1. CaBaB<sub>2</sub>O<sub>5</sub> [C2, #5]: r²SCAN theoretical minimum vertical band gap 5.346 eV